First-principles data

| formula | symmetry | system | method | remark | result |
|---|---|---|---|---|---|
| BaSrSnTiO6 | Pmmm | +1.5% [001] uniaxial strain | PBEsol | doubtful | hole conductivity effective mass (directional harmonic mean) 1.074 m0 |
| Mg5Se4Te | I-4m2 | - | r²SCAN | - | hole conductivity effective mass (directional harmonic mean) 0.726 m0 |
| RbKAu6S4 | Cm | -2.25% [001] uniaxial strain | PBE | - | hole conductivity effective mass (directional harmonic mean) 1.558 m0; total energy per atom referenced to zero strain 0.262 meV per atom; tension-positive uniaxial stress -0.126 GPa |
| ZrPCl | P3m1 | - | GLLB-SC | - | hole conductivity effective mass (directional harmonic mean) 1.272 m0 |
| Li2ZrMoO6 | R3 | - | PBE | doubtful | hole conductivity effective mass (directional harmonic mean) 2.887 m0 |
| InAl3P2Sb2 | R3m | - | PBE | - | hole conductivity effective mass (directional harmonic mean) 0.197 m0 |
| GaAl7N8 | P3m1 | at 4.5 gigapascals | GLLB-SC | - | hole conductivity effective mass (directional harmonic mean) 0.867 m0 |
| ZrHfO4 | P21212 | - | MS2 | doubtful | hole conductivity effective mass (directional harmonic mean) 2.648 m0 |
| Mo2S3Te | P3m1 | ε_biax = -3% in the (0001) plane | PBE+D3(BJ) | doubtful | hole conductivity effective mass (directional harmonic mean) 1.476 m0 |
| WMo3S8 | P-6m2 | +2% (0001) biaxial strain, out-of-plane dimension fixed | GFN1-xTB (tight binding) | doubtful: it relaxed to a cell whose proportions differ from the given one's by over 8% | hole conductivity effective mass (directional harmonic mean) 0.837 m0; total energy per atom referenced to zero strain 8.652 meV per atom; mean in-plane stress σ_∥ (positive = tensile) 3.807 GPa |
| Li2TaNbO6 | R3 | +4.5% [1-100] uniaxial strain | PBE | doubtful | hole conductivity effective mass (directional harmonic mean) 2.041 m0 |
| Sc2GeSiO7 | Cm | ε_biax = +0.8% in the (010) plane | PBE | doubtful | hole conductivity effective mass (directional harmonic mean) 2.543 m0 |
| Ca2TiSiO6 | P4/mmm | +1% [110] uniaxial strain | PBE | - | hole conductivity effective mass (directional harmonic mean) 1.087 m0 |
| SnCSi2O8 | C2 | ε_biax = +3% in the (010) plane | PBE+D3(BJ) | doubtful | hole conductivity effective mass (directional harmonic mean) 3.446 m0 |
| HfZrTi2O8 | Cmm2 | -1% [100] uniaxial strain | MS2 | - | hole conductivity effective mass (directional harmonic mean) 2.151 m0 |
| SrAl2TiO6 | R32 | - | PBEsol | - | hole conductivity effective mass (directional harmonic mean) 1.334 m0 |
| Na3Ag2Cl5 | C2/m | - | PBE | doubtful | hole conductivity effective mass (directional harmonic mean) 2.453 m0 |
| CsSrBr3 | Cm | - | WC | doubtful | hole conductivity effective mass (directional harmonic mean) 1.689 m0 |
| fergusonite yttrium niobate | C2/c | under uniaxial strain of +2.25% in the [001] direction, other dimensions fixed | vdW-DF | - | hole conductivity effective mass (directional harmonic mean) 2.071 m0; total energy per atom referenced to zero strain 4.430 meV per atom; tension-positive uniaxial stress 4.787 GPa |
| AsI3 | R-3 | at 2 GPa | r2SCAN+D3(BJ) | doubtful | hole conductivity effective mass (directional harmonic mean) 0.774 m0 |
| Al4Se3S | P3m1 | - | PBE+D3(BJ) | - | hole conductivity effective mass (directional harmonic mean) 0.464 m0; Voigt–Reuss–Hill shear modulus 19.07 GPa; Hill Young's modulus E_H 47.57 GPa; elastic tensor component C11 97.50 GPa; elastic tensor component C12 26.30 GPa |
| ScCu2InO4 | C2/m | - | LDA | doubtful | hole conductivity effective mass (directional harmonic mean) 3.552 m0 |
| Sr2ZrHfO6 | Fm-3m | - | mBJ | - | hole conductivity effective mass (directional harmonic mean) 1.488 m0 |
| W2Se3Te | - | two-dimensional (2D) nanosheet, +1.6% in-plane biaxial strain | LDA | - | hole conductivity effective mass (directional harmonic mean) 0.382 m0 |